First-principles data

Within r2SCAN, BiDyBa2O6 (space group Fm-3m) (at 6 GPa) is found to have a spin polarization near the Fermi level of -97.50 % and a largest local magnetic moment (spin contribution) of 4.942 μB.
Sn3U (space group Pm-3m) was studied in HSE06 (remark: not the ground state; doubtful), where its spin polarization near the Fermi level equals 20.77 %, its Hill shear modulus equals 27.46 GPa, its Young's modulus (Voigt–Reuss–Hill average) equals 71.59 GPa, its elastic constant C11 equals 83.22 GPa, its elastic constant C12 equals 49.47 GPa and its elastic constant C44 equals 38.06 GPa.
Within r²SCAN+rVV10, Ni2Au3Sr (space group P6/mmm) is found to have a spin polarization near the Fermi level of -42.58 % and a largest local magnetic moment (spin contribution) of 0.277 μB.
Fe4MoV5 (space group P4/mmm) was studied in PBEsol (remark: doubtful), where its spin polarization near the Fermi level equals 47.56 %.